DFT results

Formula  Case  Functional  Remark  Activation energy of non-dissociative desorption at 250 °C (Arrhenius) [eV]  Common logarithm of k_des in s⁻¹ for the molecularly adsorbed species leaving intact at 150 °C  Common logarithm of k_des in s⁻¹ for the molecularly adsorbed species leaving intact at 250 °C  Common logarithm of k_des in s⁻¹ for the molecularly adsorbed species leaving intact at 350 °C
W(110) (clean surface)  tetrakis(dimethylamido)hafnium adsorbed on a full inhibitor layer of dichlorodimethylsilane (bound by SiMe2Cl2 → SiC2H6* + 2 Cl*; 2.0 per nm²), less one molecule per cell,, simulation cell cross-section 1.48 nm²  transition-state theory on rev-vdW-DF2//r2SCAN+rVV10  not checked against measurements; with estimated vibrations  0.74  10.2  11.9  13.1